Calculated properties

According to r2SCAN+rVV10, a Mg atom (bonded to 4 C, and to 4 Cu of the surface) of intact adsorbed MgCp2 on pristine copper (111) substrate (coverage = 1.14/nm2) (remark: partly dissociated, with a bond stretched by over 18%; at best metastable, as a reacted form is lower) has a shortest bond length Mg-C of 2.32 Å, a longest bond length Mg-C of 2.45 Å, a shortest bond length Mg-Cu (to the surface) of 2.59 Å, a longest bond length Mg-Cu (to the surface) of 3.13 Å and a height above the adsorbate-free surface's top heavy atom of 2.2 Å.
According to r2SCAN+rVV10, a Mg atom (bonded to 4 C, and to 2 N and Al of the surface) of intact adsorbed MgCp2 on bare AlN (10-10) substrate (coverage = 1.08/nm2) (remark: partly dissociated, with a bond stretched by over 18%) has a shortest bond length Mg-C of 2.37 Å, a longest bond length Mg-C of 2.56 Å, a bond length Mg-N (to the surface) of 2.12 Å, a bond length Mg-Al (to the surface) of 2.62 Å and a height above the adsorbate-free surface's top heavy atom of 1.6 Å.
At the r2SCAN+rVV10 level, a Mg atom (bonded to 3 C, and to 3 O of the surface) of intact adsorbed MgCp2 on bare α-Al2O3(0001) (coverage 0.73 per nm²) (remark: partly dissociated, with a bond stretched by over 18%) shows a shortest bond length Mg-C of 2.44 Å, a longest bond length Mg-C of 2.50 Å, a shortest bond length Mg-O (to the surface) of 1.97 Å, a longest bond length Mg-O (to the surface) of 2.07 Å and a height above the adsorbate-free surface's top heavy atom of 1.3 Å.